Q: What does PBEsol on HSE06 geometries give for P_Si-v_Si in 3C-silicon carbide [No. 216] (3C polytype, charge -1, spin 1, about Cs symmetry, nucleus: P with 4 C at 1.70 to 1.85 Å, part of the defect, 3.71 Å from the atom with the most spin) (remark: the isotropic part lacks core polarization; in a test radical the isotropic part was over 25% off the all-electron value)?
A: The ³¹P isotropic hyperfine interaction a_iso is 0.22 MHz and the anisotropic part of the ³¹P hyperfine tensor, (A∥ − a_iso)/2 is 0.54 MHz.

Q: What does PBEsol on HSE06 geometries give for the point defect Cr_Ga in 3C-gallium(III) phosphide (charge 0, spin 3/2, about C3v symmetry, nucleus: P with 4 Ga at 2.36 to 2.37 Å, 5.93 Å from the atom with the most spin, mean of 6 alike) (remark: the isotropic part lacks core polarization; in a test radical the isotropic part was over 25% off the all-electron value)?
A: The ³¹P isotropic hyperfine interaction a_iso is 0.02 MHz and the anisotropic part of the ³¹P hyperfine tensor, (A∥ − a_iso)/2 is -1.26 MHz.

Q: What does HSE06 hybrid DFT give for the point defect Ga_P in cubic indium(III) phosphide [No. 216] (charge -1, spin 1/2, about C1 symmetry, nucleus: P with 4 In at 2.55 to 2.62 Å, 4.09 Å from the atom with the most spin) (remark: the isotropic part lacks core polarization)?
A: The ³¹P isotropic hyperfine interaction a_iso is 78.4 MHz and the anisotropic part of the ³¹P hyperfine tensor, (A∥ − a_iso)/2 is 17.4 MHz.

Task: estimate the HSE06 hybrid DFT result for P_Si-Si_Hf in hafnon (hafnium orthosilicate) (charge 0, spin 1/2, about C1 symmetry, nucleus: P with 4 O at 1.50 to 1.57 Å, part of the defect, 3.39 Å from the atom with the most spin) (remark: the isotropic part lacks core polarization).
Answer: ³¹P isotropic hyperfine interaction a_iso -0.07 MHz and anisotropic part of the ³¹P hyperfine tensor, (A∥ − a_iso)/2 1.91 MHz